Simulation summary

Sr$_{6}$Zn$_{5}$Al (Cmmm) by PET-OMAD-S (machine-learned potential) → polycrystalline shear modulus in the Voigt-Reuss-Hill approximation 20.33 GPa, Young's modulus (Voigt–Reuss–Hill average) 49.52 GPa, polycrystalline Poisson's ratio ν (Hill average) 0.218, longitudinal wave velocity of the polycrystalline aggregate 3.618 km/s, polycrystalline shear wave velocity 2.172 km/s, Debye temperature from elastic wave velocities 234.9 K
Co$_{10}$Ni$_{5}$Pt (Immm) by EAM (force field) → polycrystalline shear modulus in the Voigt-Reuss-Hill approximation 66.13 GPa, Young's modulus (Voigt–Reuss–Hill average) 176.9 GPa, maximum phonon frequency at Γ (simulation cell) 311.5 cm^-1, mixing enthalpy with respect to Cmmm Co$_{5}$Pt$_{3}$ and Cmmm Co$_{5}$Ni$_{3}$ -7.556 meV/atom, polycrystalline Poisson's ratio ν (Hill average) 0.338, longitudinal wave velocity of the polycrystalline aggregate 5.198 km/s
V5MnRu6 (Cmmm) by PET-OMat-S (machine-learned potential) (remark: not the ground state) → polycrystalline shear modulus in the Voigt-Reuss-Hill approximation 88.02 GPa, Young's modulus (Voigt–Reuss–Hill average) 234.1 GPa, polycrystalline Poisson's ratio ν (Hill average) 0.330, longitudinal wave velocity of the polycrystalline aggregate 6.096 km/s, polycrystalline shear wave velocity 3.071 km/s, Debye temperature from elastic wave velocities 429.7 K
TaW3Mo2N6 (P3m1) by SevenNet-0 (machine-learned potential) → polycrystalline shear modulus in the Voigt-Reuss-Hill approximation 33.91 GPa, Young's modulus (Voigt–Reuss–Hill average) 97.35 GPa, elastic stiffness c11 304.0 GPa, elastic stiffness c12 197.2 GPa, elastic stiffness c13 201.9 GPa, elastic stiffness c33 515.9 GPa
Sr3Pt (P6322) by hybrid DFT (HSE06) → polycrystalline shear modulus in the Voigt-Reuss-Hill approximation 11.80 GPa, Young's modulus (Voigt–Reuss–Hill average) 29.65 GPa, elastic stiffness c11 34.06 GPa, elastic stiffness c12 12.58 GPa, elastic stiffness c13 12.59 GPa, elastic stiffness c33 39.85 GPa
GaAl2P2As (I-4m2) by DFT-PBEsol → polycrystalline shear modulus in the Voigt-Reuss-Hill approximation 45.41 GPa, Young's modulus (Voigt–Reuss–Hill average) 114.8 GPa, elastic stiffness c11 150.9 GPa, elastic stiffness c12 32.08 GPa
Cd$_{5}$SSe$_{3}$Te (R3m) by PET-MAD-S 1.6 (machine-learned potential) → polycrystalline shear modulus in the Voigt-Reuss-Hill approximation 15.38 GPa, Young's modulus (Voigt–Reuss–Hill average) 41.59 GPa, elastic stiffness c11 71.40 GPa, elastic stiffness c12 35.94 GPa, elastic stiffness c13 32.45 GPa, elastic stiffness c33 77.47 GPa
ZrNiSi (Imm2) by PET-OMat-S (machine-learned potential) → polycrystalline shear modulus in the Voigt-Reuss-Hill approximation 96.98 GPa, Young's modulus (Voigt–Reuss–Hill average) 240.2 GPa, polycrystalline Poisson's ratio ν (Hill average) 0.238, longitudinal wave velocity of the polycrystalline aggregate 6.583 km/s, polycrystalline shear wave velocity 3.858 km/s, Debye temperature from elastic wave velocities 515.0 K
Fe3Ir (Pmmn) by PET-OMat-S (machine-learned potential) → polycrystalline shear modulus in the Voigt-Reuss-Hill approximation 74.93 GPa, Young's modulus (Voigt–Reuss–Hill average) 205.3 GPa, polycrystalline Poisson's ratio ν (Hill average) 0.370, longitudinal wave velocity of the polycrystalline aggregate 5.416 km/s, polycrystalline shear wave velocity 2.463 km/s, Debye temperature from elastic wave velocities 360.1 K
Hf$_{3}$V (Fm-3m) by DFT (r2SCAN) (remark: doubtful: the cell is unstable against strain in DFT) → polycrystalline shear modulus in the Voigt-Reuss-Hill approximation 39.24 GPa, Young's modulus (Voigt–Reuss–Hill average) 107.0 GPa, polycrystalline Poisson's ratio ν (Hill average) 0.363, longitudinal wave velocity of the polycrystalline aggregate 3.839 km/s, polycrystalline shear wave velocity 1.782 km/s, Debye temperature from elastic wave velocities 221.2 K
MnFe$_{3}$Ni$_{6}$ (P2$_{1}$/m) by PET-OMat-S (machine-learned potential) → polycrystalline shear modulus in the Voigt-Reuss-Hill approximation 82.20 GPa, Young's modulus (Voigt–Reuss–Hill average) 212.4 GPa, polycrystalline Poisson's ratio ν (Hill average) 0.292, longitudinal wave velocity of the polycrystalline aggregate 5.750 km/s, polycrystalline shear wave velocity 3.117 km/s, Debye temperature from elastic wave velocities 461.8 K
TiNbMnRu (P4mm) by PET-OMat-S (machine-learned potential) → polycrystalline shear modulus in the Voigt-Reuss-Hill approximation 90.45 GPa, Young's modulus (Voigt–Reuss–Hill average) 236.2 GPa, elastic stiffness c11 367.9 GPa, elastic stiffness c12 110.4 GPa, elastic stiffness c13 122.5 GPa, elastic stiffness c33 378.9 GPa